According to r2SCAN, TiTa2Ir (Ama2, no. 40) has a per-atom electron population of the occupied Ti(3d) states of 2.9, an occupied Ti 3d band center relative to the Fermi level of -1.63 eV, a per-atom electron population of the occupied Ta(5d) states of 4.1, an occupied Ta 5d band center relative to the Fermi level of -2.29 eV, a per-atom electron population of the occupied Ir(5d) states of 7.8 and an occupied Ir 5d band center relative to the Fermi level of -3.48 eV.
At the r2SCAN+U level, MgCoFe4O8 (R3m, no. 160) shows a per-atom electron population of the occupied Co(3d) states of 7.2, a Co 3d-band center vs. VBM (occupied states) of -2.79 eV, a per-atom electron population of the occupied Fe(3d) states of 5.7, a Fe 3d-band center vs. VBM (occupied states) of -6.42 eV, a per-atom electron population of the occupied O(2p) states of 5.2 and an O 2p-band center vs. VBM (occupied states) of -3.72 eV.
According to r2SCAN+rVV10, C6H4IN3 (P21/c, no. 14) has a per-atom electron population of the occupied C(2p) states of 2.8, a C 2p-band center vs. VBM (occupied states) of -5.28 eV, a per-atom electron population of the occupied H(1s) states of 0.7, a H 1s-band center vs. VBM (occupied states) of -6.40 eV, a per-atom electron population of the occupied N(2p) states of 3.1 and a N 2p-band center vs. VBM (occupied states) of -5.08 eV.
According to r2SCAN+rVV10, Nd4S3Br6 (C2/c) has a per-atom electron population of the occupied Nd(5d) states of 1.7, a per-atom electron population of the occupied S(3p) states of 4.7, a S 3p-band center vs. VBM (occupied states) of -1.37 eV, a per-atom electron population of the occupied Br(4p) states of 5.4 and a Br 4p-band center vs. VBM (occupied states) of -2.22 eV.
At the r2SCAN level, beta-MoB2 (R-3m, no. 166) shows a per-atom electron population of the occupied Mo(4d) states of 5.1, an occupied Mo 4d band center relative to the Fermi level of -3.85 eV, a per-atom electron population of the occupied B(2p) states of 2.4 and an occupied B 2p band center relative to the Fermi level of -5.58 eV.
According to r2SCAN, TiPd4Zn2In (P4/mmm, no. 123) has a per-atom electron population of the occupied Ti(3d) states of 2.8, an occupied Ti 3d band center relative to the Fermi level of -2.32 eV, a per-atom electron population of the occupied Pd(4d) states of 9.4, an occupied Pd 4d band center relative to the Fermi level of -3.59 eV, a per-atom electron population of the occupied Zn(3d) states of 10 and an occupied Zn 3d band center relative to the Fermi level of -7.49 eV.
According to r2SCAN, Ag2ZnScF7 (Imm2, no. 44) has a per-atom electron population of the occupied Ag(4d) states of 10, an Ag 4d-band center vs. VBM (occupied states) of -0.89 eV, a per-atom electron population of the occupied Zn(3d) states of 10, a Zn 3d-band center vs. VBM (occupied states) of -3.83 eV, a per-atom electron population of the occupied Sc(3d) states of 1.0 and a Sc 3d-band center vs. VBM (occupied states) of -4.75 eV.
At the r2SCAN level, Zr4AgIn (Cmmm, no. 65) shows a per-atom electron population of the occupied Zr(4d) states of 3.1, an occupied Zr 4d band center relative to the Fermi level of -1.39 eV, a per-atom electron population of the occupied Ag(4d) states of 9.7, an occupied Ag 4d band center relative to the Fermi level of -5.11 eV, a per-atom electron population of the occupied In(5s) states of 1.2 and an occupied In 5s band center relative to the Fermi level of -6.03 eV.
According to r2SCAN, Sr6GeO8 (Fm-3m, no. 225) has a per-atom electron population of the occupied Ge(4s) states of 0.7, a Ge 4s-band center vs. VBM (occupied states) of -6.17 eV, a per-atom electron population of the occupied Ge(4p) states of 1.0, a Ge 4p-band center vs. VBM (occupied states) of -3.18 eV, a per-atom electron population of the occupied O(2p) states of 5.3 and an O 2p-band center vs. VBM (occupied states) of -1.21 eV.
At the r2SCAN+rVV10 level, In(NO3)3·5H2O (C2/c, no. 15) shows a per-atom electron population of the occupied H(1s) states of 0.4, a H 1s-band center vs. VBM (occupied states) of -7.26 eV, a per-atom electron population of the occupied O(2p) states of 4.7 and an O 2p-band center vs. VBM (occupied states) of -3.36 eV.
According to r2SCAN, TlErF4 (Cmcm, no. 63) has a per-atom electron population of the occupied F(2p) states of 5.6 and a F 2p-band center vs. VBM (occupied states) of -2.65 eV.
According to r2SCAN, ScFeNiGe2 (I-4m2) has a per-atom electron population of the occupied Sc(3d) states of 1.9, an occupied Sc 3d band center relative to the Fermi level of -2.13 eV, a per-atom electron population of the occupied Fe(3d) states of 6.8, an occupied Fe 3d band center relative to the Fermi level of -2.73 eV, a per-atom electron population of the occupied Ni(3d) states of 8.9 and an occupied Ni 3d band center relative to the Fermi level of -2.13 eV.
According to r2SCAN+U, Np2O2Cl5 (C2/m, no. 12) has a per-atom electron population of the occupied Cl(3p) states of 5.3 and an occupied Cl 3p band center relative to the Fermi level of -2.30 eV.
According to r2SCAN+U, BaMn2Am2O7 (I4/mmm, no. 139) has a per-atom electron population of the occupied Am(5f) states of 6.2, an occupied Am 5f band center relative to the Fermi level of -0.95 eV, a per-atom electron population of the occupied O(2p) states of 5.0 and an occupied O 2p band center relative to the Fermi level of -3.97 eV.
According to r2SCAN, SrAuScS3 (Pnma) has a per-atom electron population of the occupied Au(5d) states of 9.6, an Au 5d-band center vs. VBM (occupied states) of -4.37 eV, a per-atom electron population of the occupied Sc(3d) states of 1.6, a per-atom electron population of the occupied S(3p) states of 5.0 and a S 3p-band center vs. VBM (occupied states) of -3.21 eV.
According to r2SCAN, NaLi6BiO6 (R-3m, no. 166) has a per-atom electron population of the occupied Bi(6s) states of 1.0, a Bi 6s-band center vs. VBM (occupied states) of -8.13 eV, a per-atom electron population of the occupied Bi(6p) states of 1.2, a Bi 6p-band center vs. VBM (occupied states) of -3.51 eV, a per-atom electron population of the occupied O(2p) states of 5.3 and an O 2p-band center vs. VBM (occupied states) of -1.44 eV.